DFT results

Task: estimate the diffusion Monte Carlo on cohesion (with LDA's fixed nodes) result for BaMg2P2 (P-3m1).
Answer: cohesive energy E_coh from diffusion quantum Monte Carlo 3.45 eV/atom

Q: What does diffusion Monte Carlo on cohesion (with LDA's fixed nodes) give for 4H-silicon carbide?
A: The cohesive energy E_coh from diffusion quantum Monte Carlo is 6.52 eV/atom.
In experiments on SiC (phase not stated), the cohesive energy is 6.15 eV per atom.